DFT results

At the DFT (PBEsol) level, ZrIrGa5 (space group P4/mmm) shows an average DOS within approximately ±0.2 eV of the Fermi level of 0.376 states/eV per atom, a modulus of rigidity (Hill average) of 50.19 GPa, a modulus of elasticity (Hill average) of 132.7 GPa, an elastic stiffness constant C11 of 204.7 GPa, an elastic stiffness constant C12 of 58.84 GPa and an elastic stiffness constant C13 of 99.27 GPa.

At the DFT (r2SCAN) level, Li2AgAsS4 (space group I-42m) shows a cell volume per atom of 20.8 Å³/atom.

According to evGW@r2SCAN, RbCd2BO3Cl2 (space group R32) has a calculated band gap Eg of 5.67 eV.

According to PBE0, BaCuF4 (space group P4/mbm) has a Debye temperature from elastic constants of 292.5 K.

At the PBEsol+U level, CuNb2O6 (space group P-1) (remark: not the ground state) shows a net spin moment of 0.11 μ_B/atom.

At the HSE06+D3(BJ) level, LiCuHfBr6 (space group R3) (+1.5% shear strain between [1-100] and [0001]) shows a calculated band gap Eg of 3.35 eV.

According to DFT (PBEsol), In6AlP7 (space group R3m) (remark: doubtful) has a static dielectric constant κ of 13.6.

At the DFT (LDA) level, MoC (space group Cmcm) (external pressure of 8 GPa) shows a cell volume per atom of 10.1 Å³/atom.